Simulation summary

At the r²SCAN+rVV10 level, I on S's site in Ge4Se3S (space group P-1) (an ordered alloy) shows a shortest I–Ge separation, defect charge +1 of 2.81 Å and an I displacement from the ideal lattice site, charge state +1 of 0.04 Å.